Formula	Case	Theory	Work function with the adsorbate [eV]
uncovered (111) face of copper	intact adsorbed CF3I, coverage = 1.14/nm2	r²SCAN on r²SCAN+rVV10 geometries	4.60